First-principles data

According to r2SCAN, Si(ads) on the Fe2P-type Pd2Si(10-11) surface (Pd termination) (unreconstructed surface, lowest-energy termination) (remark: not checked against measurements; the crystal distorts easily, so it may depend on the cell) has an effective energy of formation at 300 °C with respect to the bulk stoichiometric crystal of 0.78 eV.
According to LAK on r2SCAN geometries, crystalline InGaZnO4 (R3m) at a substitutional Ta doping level of 3.1×10²¹/cm³ (Zn-site fraction 25%) (crystalline, Ga and Zn in distinct layers, ordered neutral dopants, lattice constants fixed at pristine r2SCAN values, dopant site symmetry m, SOC neglected) (remark: not checked against measurements; another form is close in energy, and other methods may prefer it) has a Fermi level relative to the conduction band minimum of the undoped host at the same electron concentration with a jellium background of 2.691 eV.